Simulation summary

HSE predicts that the (100) surface of Y3BiTe2 (C2/m) (12.3 Å film) has a computed bandgap energy of 0.00 eV.

r2SCAN+SOC gives TiV3 (Fm-3m) a density of states within about 0.4 eV of the Fermi energy of 1.722 states/eV per atom.

rVV10 gives a tin dopant on an indium site (Sn_{In}) in Cu2InBi2Se2O4 (I4/mmm) (1 in 4) (remark: doubtful: the cell's symmetry or starting geometry may have kept it from a lower structure) a mean dopant-site bond length (CN = 8) of 2.287 Å.

HSEsol predicts that a (010)-oriented surface of SrRhBi (P2_1/m) (4.5 Å film) has a WF of 3.29 eV.

GGA-PBEsol gives La2Au3Cu (Pmm2) a density of states within about 0.4 eV of the Fermi energy of 0.691 states/eV per atom.

r²SCAN gives a (110) film of VPt3Zn2 (about 8 Å thick ({110} on the underlying tetragonal axes)) a WF of 4.86 eV.

r²SCAN predicts that a tin dopant on a bismuth site (Sn_{Bi}) in KBiO2 (C2/c) (1 in 8) has a substitutional energy of 0.11 eV.

HSE gives a neutral Ti vacancy (site 1 of 2) in Ti2Ta2CoAl7 (Imm2) (24-atom cell) a density of states within about 0.4 eV of the Fermi energy of 0.318 states/eV per atom, a DOS spin polarization near EF of -0.09 %, a cell spin magnetic moment of 3.286 Bohr magnetons and a largest local spin magnetic moment μ_spin of 1.939 Bohr magnetons.